According to r2SCAN+rVV10, LaHSe in P-6m2, #187 has a D_calc of 6.13 g/cm3.